Computed values

crystal  symmetry  functional  theoretical E_gap [eV]
Sc4TiO4Se4  C2/m  HSE12s  0.70
monoclinic ordered In₀.₅Al₀.₅P₀.₇₅Sb₀.₂₅  Cm  PBEsol  0.35